First-principles data

DFT (r2SCAN) gives CsPtO3 (P63/mmc) a theoretical band gap of 0.18 eV.
DFT (r2SCAN) gives SrAuAl (P6_3/mmc) a Vzz(Sr) of -2.95 ×10²¹ V/m², a η of the EFG at Sr of 0.00, a magnitude of e²qQ/h at the Sr site of 21.8 MHz, a frequency of the uppermost Sr NQR line of 3.63 MHz, a Vzz(Al) of 3.65 ×10²¹ V/m² and a η of the EFG at Al of 0.00.
r2SCAN+rVV10 gives PuI2F (R3m) a mean Bader charge on plutonium atoms of 1.98 e, a mean Bader charge on iodine atoms of -0.58 e and a mean Bader charge on fluorine atoms of -0.82 e.
DFT (r2SCAN) predicts that Ba4NpN5 (I4) has a mean Ba Bader volume of 25.8 Å3, a mean Np Bader volume of 16.0 Å3 and a mean N Bader volume of 17.1 Å3.
DFT (r2SCAN) gives Hf2NbTe (P4/mmm) a CIELAB lightness L* of 77, a colour parameter a* of 4, a CIE 1976 b* coordinate of 9 and a colour coordinate C* (CIELAB) of 10.
GW (G0W0@r2SCAN) predicts that cristobalite-like germanium diselenide (I-42d) has a theoretical smallest direct gap of 3.00 eV, a Z_VBM of 0.76, a CBM quasiparticle weight Z of 0.78, a theoretical electronic band gap Eg with SOC included of 2.72 eV and a theoretical minimum direct band gap with spin-orbit coupling of 2.93 eV. When GeSe2 (P21/c) is measured, the band gap is 2.5 eV (crystalline). When GeSe2 (amorphous) is measured, the optical gap is 2.2 eV (optical absorption).
DFT (r2SCAN) predicts that BaCaZr2O6 (Cmmm) has a ΔHf of -3.52 eV/atom.
DFT (r2SCAN) predicts that Na3Y3HfS8 (R-3m) has an electron effective mass in the ab plane of 0.52 mₑ and a me* along c of 1.9 mₑ.
hybrid DFT (HSE06) predicts that lead titanate (PbTiO3) (P2_1/m) has a theoretical smallest direct gap of 4.12 eV, a theoretical electronic band gap Eg with SOC included of 3.64 eV and a theoretical minimum direct band gap with spin-orbit coupling of 4.08 eV.
r2SCAN+rVV10 gives C6H4Cl4GaNSTe (P-1) a hole effective mass mh* at 7° to the [011] axis of 1.2 mₑ and a hole eff. mass (7° from bc-plane normal) of 1.4 mₑ.
DFT (r2SCAN) gives Ba6Pt2Zn (P-31m) a mean Bader charge on barium atoms of 0.92 e, a mean Bader charge on platinum atoms of -1.88 e and a mean Bader charge on zinc atoms of -1.75 e.
r2SCAN+U shifted to the HSE06 gap predicts that double perovskite Ca2CoWO6 has a refractive index extrapolated to infinite wavelength of 2.15, an optical dielectric constant of 4.63, an index of refraction at 589 nm of 2.23, a long-wavelength Δn of 0.030, a Δn(589 nm) of 0.037 and a νd of 20.
r2SCAN+rVV10 predicts that Cs4SrSn3Se9 (R3) has a Vzz(Sr) of -1.11 ×10²¹ V/m², a η of the EFG at Sr of 0.00, a magnitude of e²qQ/h at the Sr site of 8.20 MHz, a frequency of the uppermost Sr NQR line of 1.37 MHz, a Vzz(Sn) of 9.83 ×10²¹ V/m² and a η of the EFG at Sn of 0.85.
r2SCAN+U gives CsRb2NpCl6 (P21/c) a normalized first moment of the occupied Np 5f projected density of states about the VBM of -0.26 eV, an electron occupation of the 3p subshell per chlorine atom of 5.6 and a normalized first moment of the occupied Cl 3p projected density of states about the VBM of -3.06 eV.
r2SCAN shifted to the HSE06 gap gives RbKHgO2 (I4mm) a threshold energy for direct absorption of 1 per micrometer of 4.18 eV, a theoretical absorption edge offset above Eg of 0.70 eV, a threshold energy for direct absorption of 10 per micrometer of 4.25 eV, a direct contribution to the absorption coefficient at 589 nm of 0.00 per μm and an ideal solar cell efficiency η (thickness L = 0.5 μm, direct absorption) of 0.0 %.
DFT (r2SCAN) predicts that Hf5Zr (P-62m) has a volume-normalised absorption cross-section of a small spherical particle in water over 400–700 nm of 11 μm²/μm³ and a volume-normalised absorption cross-section of a small spherical particle in water over 700–1350 nm of 4.3 μm²/μm³.
hybrid DFT (HSE06) predicts that Cu2NiO4 (C2/c) has a theoretical smallest direct gap of 1.57 eV.
r2SCAN+rVV10 gives Cu2SiTe4 (I-42m) a DOS at the Fermi level of 0.59 per eV per atom.
DFT (r2SCAN) predicts that Au2Al (Pnnm) has an Au 5d contribution to N(EF) in states per eV per Au atom of 0.060 and an Al 3p contribution to N(EF) in states per eV per Al atom of 0.27.
DFT (r2SCAN) gives Ba4Ag3Te (Pm) a ρλ product along the least favorable axis of 59.2 ×10⁻¹⁶ Ω m² and a degree of transport spin polarisation of -2 %.
DFT (r2SCAN) predicts that Cu2AgAu6 (C2/m) has a theoretical band gap of 0.00 eV.
r2SCAN+rVV10 predicts that manganese(II) thiocyanate (Mn(SCN)2) (C2/m) has a conduction-band mass along the layers of 1.5 mₑ, an electron effective mass mn* (density of states) of 1.9 mₑ, an electron effective density of states (Nc) at 300 K of 6.8e+19 cm^-3, an energy separation to the next conduction band of the same spin of 0.18 eV, a hole effective mass mh* of 5.8 mₑ and an in-plane hole mass of 4.1 mₑ.
r2SCAN+rVV10 predicts that C24H26Co (P-1) has an average volume per atom of 9.0 Å3/atom.
DFT (r2SCAN) gives HfTiN (Cmmm) a reflectivity at 450 nm of 46 %, a reflectivity at 550 nm of 46 %, a reflectivity at 633 nm of 47 % and a reflectivity at 650 nm of 47 %.